DFT results

We ran r2SCAN+rVV10 on LuInBr6 (space group C2) and found that its Vzz at the Lu nucleus is 1.32 ×10²¹ V/m², its EFG asymmetry (Lu) is 0.30, its Lu quadrupolar coupling constant CQ (absolute value) is 112 MHz, its Lu NQR frequency ν_NQR (highest line) is 23.7 MHz, its Vzz at the In nucleus is -0.44 ×10²¹ V/m² and its EFG asymmetry (In) is 0.31.
When Y5In2Si2 (space group Cmce) is calculated with r2SCAN, the Vzz at the In nucleus is 13.1 ×10²¹ V/m², the EFG asymmetry (In) is 0.48, the In quadrupolar coupling constant CQ (absolute value) is 245 MHz, the In NQR frequency ν_NQR (highest line) is 40.1 MHz, the Vzz at the Si nucleus is 2.49 ×10²¹ V/m² and the EFG asymmetry (Si) is 0.03.
When CsKGeSeS2 (space group C2/m) is calculated with r2SCAN+rVV10, the Vzz at the Cs nucleus is 4.33 ×10²¹ V/m², the EFG asymmetry (Cs) is 0.09, the Cs quadrupolar coupling constant CQ (absolute value) is 0.359 MHz, the Cs NQR frequency ν_NQR (highest line) is 0.077 MHz, the Vzz at the K nucleus is 0.76 ×10²¹ V/m² and the EFG asymmetry (K) is 0.49.
We ran r2SCAN+U on BaCu3V2O8(OH)2 (space group P-1) and found that its Vzz at the Ba nucleus is -18.7 ×10²¹ V/m², its EFG asymmetry (Ba) is 0.10, its Ba quadrupolar coupling constant CQ (absolute value) is 107 MHz, its Ba NQR frequency ν_NQR (highest line) is 53.6 MHz, its Vzz at the V nucleus is -1.17 ×10²¹ V/m² and its EFG asymmetry (V) is 0.55.